crystal, space group, case, functional, remark, surface energy [J/m²]
hexagonal Mg₃Zr₄, "P6₃/m, hexagonal", "(0001) face, 7.5 Å thick", PBEsol, -, 1.34
monoclinic WTiSiGe₃, "C2, monoclinic", "(100) face, 4.2 Å thick", r2SCAN, -, 1.11
cubic Fr₂NiCl₆, "Fm3̄m, cubic", "(110) face, 3.6 Å thick", PBEsol, -, 0.13
tetragonal LaPt₃Sb, "I4mm, tetragonal", "(100) face, 8.3 Å thick", PBEsol, -, 1.12
trigonal Ca₆Sn₂O, "P3̄m1, trigonal", "(0001) face, 11.3 Å thick", PBEsol, -, 0.80
tetragonal HfNbSn, "I4/mmm, tetragonal", "(001) face, 15.2 Å thick", r2SCAN+rVV10, doubtful: it includes the strain energy of another functional's geometry, 1.40
monoclinic Zn₃Se₂Te, "Cc, monoclinic", "(010) face, 12.3 Å thick", PET-OMAD-S (machine-learned potential), -, 0.33
HfZrMoIr, F-43m, "(110) surface, 6.9 Å film", r2SCAN, -, 2.46
trigonal CsPbTlCl₆, "P312, trigonal", "(112̄0) face, 3.6 Å thick", PBEsol, -, 0.13
tetragonal Mn₂Hg₅, "P4/mbm, tetragonal", "(100) face, 4.9 Å thick", MACE-MPA-0 (machine-learned potential), -, 0.33
cubic NaCaP, "F4̄3m, cubic", "(110) face, 19.0 Å thick", LDA, doubtful: it includes the strain energy of another functional's geometry, 0.68
rhombohedral Mg₂Sc₂Ag₃, "R3̄m, rhombohedral", "(0001) face, 21.3 Å thick", PBEsol, -, 0.82
tetragonal Hf₃Cu, "P4/mmm, tetragonal", "(110) face, 6.6 Å thick", HSE06, doubtful: it includes the strain energy of another functional's geometry, 1.90
Mn4GeS8, F-43m, "(001) surface, 9.3 Å film", r2SCAN+rVV10, doubtful: it includes the strain energy of another functional's geometry, 0.34
tetragonal Nb₂MoGa₂, "P4/mbm, tetragonal", "(100) face, 13.5 Å thick", r2SCAN+SOC, doubtful: it includes the strain energy of another functional's geometry, 2.59
orthorhombic Ir₅Rh, "Amm2, orthorhombic", "(110) face, 6.9 Å thick", HSE06, doubtful: it includes the strain energy of another functional's geometry, 2.81
monoclinic ZnGePAs, "Cc, monoclinic", "(010) face, 3.9 Å thick", PET-MAD-S 1.6 (machine-learned potential), -, 0.66
hexagonal TiVC₂, "P6₃/mmc, hexagonal", "(112̄0) face, 6.0 Å thick", HSEsol, doubtful: it includes the strain energy of another functional's geometry, 3.56
hexagonal scandium monosulfide, "P6₃/mmc, hexagonal", "(101̄0) face, 6.1 Å thick", rev-vdW-DF2, doubtful: it includes the strain energy of another functional's geometry, 1.11
Ca3Ni2Sn4, C2/m, "(010) surface, 9.1 Å film", PBEsol, -, 0.91
CdHgO2, R-3m, "(11-20) surface, 3.5 Å film", LDA, -, 0.68
rhombohedral Ti₂Pt₃Zn₂, "R3̄m, rhombohedral", "(0001) face, 13.2 Å thick", HSE06, doubtful: it includes the strain energy of another functional's geometry, 0.88
tetragonal Hf₂Nb₂Zn, "I4/mmm, tetragonal", "(110) face, 4.7 Å thick", r2SCAN, -, 1.99
rhombohedral Ge₃C, "R3̄m, rhombohedral", "(112̄0) face, 7.3 Å thick", r2SCAN, -, 0.84